Calculations on an Ir self-adatom on Ir(111) with 25 at.% Bi in the outermost layer with r2SCAN+rVV10 (remark: the adatom is metastable, as it's lower once it enters or rearranges the surface; the added element's arrangement is assumed) yield a shortest adatom–Ir bond length at the global-minimum site of 2.49 Å, an adatom z coordinate at its ground-state site, with the clean surface's topmost atom at z = 0 of 0.83 Å, a Bader charge at the most stable site of -0.30 e and an adatom local spin magnetic moment, magnitude, by Hirshfeld analysis at the energetically most favorable site of 0.40 Bohr magnetons.